{"formula": "monoclinic BeAs2", "sg": "C2/c, monoclinic", "case": "pressure: 16 GPa", "xc": "HSE06", "longest center-to-vertex distance in the Be coordination polyhedron [angstrom]": 2.136, "volume change [%]": -13.91}
{"formula": "BeP2", "sg": "P21/c", "case": "at 5 GPa", "xc": "HSE06", "longest center-to-vertex distance in the Be coordination polyhedron [angstrom]": 2.178, "volume change [%]": -5.003}